- NaCu2VS4 (space group P-42m): r²SCAN formation energy -0.88 eV/atom
- NbRhB (space group #62): r²SCAN formation energy -0.61 eV/atom
- CaB₂S₄ (space group #82): r²SCAN+rVV10 formation energy -1.01 eV/atom
- GaB2F7 (space group P1): r²SCAN+D4 formation energy -2.78 eV/atom
- Na₂SiH₆ (space group #164): r²SCAN formation energy -0.14 eV/atom
- Sn₂TeCl₂ (space group #166): r²SCAN+rVV10 formation energy -0.76 eV/atom
- RbMgI₃ (space group #194): r²SCAN+rVV10 formation energy -1.41 eV/atom
- Hf₃Ge₂ (space group #127): r²SCAN formation energy -0.76 eV/atom
- ordered Hg₀.₅Zn₀.₅Te₀.₂₅Se₀.₇₅ (space group #5): r²SCAN+rVV10 formation energy -0.47 eV/atom
- Zr₆TcTe₂ (space group #189): r²SCAN formation energy -0.59 eV/atom
- AlTh₂TaO₈ (space group #3): r²SCAN formation energy -3.63 eV/atom
- PrVO4 (space group I41/amd): r²SCAN formation energy -3.25 eV/atom
- Mg₃Ir₂H₆ (space group #164): r²SCAN formation energy -0.48 eV/atom
- Ca₂LaH₂F₅ (space group #44): r²SCAN formation energy -3.27 eV/atom
- Ba₂PbWO₆ (space group #12): HSE06 formation energy -2.33 eV/atom
- ErCoSi₂ (space group #141): r²SCAN+rVV10 formation energy -0.78 eV/atom
- Rb₂ZnCl₄ (space group #62): r²SCAN+rVV10 formation energy -1.99 eV/atom
- L12 TiPt3 (space group Pm-3m): r²SCAN formation energy -0.92 eV/atom
- TaCdPbBi (space group P4/nmm): r²SCAN formation energy 0.15 eV/atom
- stannite-type Cu₂MgSnSe₄: r²SCAN+rVV10 formation energy -0.60 eV/atom
- CaRhH₂ (space group #123): r²SCAN formation energy -0.62 eV/atom
- ordered K₀.₂₅Na₁.₇₅BeI₄ (space group #6): r²SCAN formation energy -1.14 eV/atom
- LiB₃ (space group #131): r²SCAN formation energy -0.26 eV/atom
- BeBrCl (space group #25): r²SCAN+rVV10 formation energy -1.38 eV/atom
- RuSb (space group #62): r²SCAN formation energy -0.15 eV/atom
- BaOsPF (space group #129): r²SCAN formation energy -2.07 eV/atom
- ScCuZnAl (space group #216): r²SCAN formation energy -0.41 eV/atom
- ordered Ba₀.₅Sr₁.₅As (space group #164): r²SCAN formation energy -1.05 eV/atom
- Li₂ZnF₄ (space group #12): r²SCAN formation energy -2.90 eV/atom
- RbEuS₂ (space group #166): r²SCAN formation energy -1.83 eV/atom
- InSbS₂ (space group #7): r²SCAN formation energy -0.31 eV/atom
- Cd4AsSe2Cl (space group Pm): r²SCAN+rVV10 formation energy -0.62 eV/atom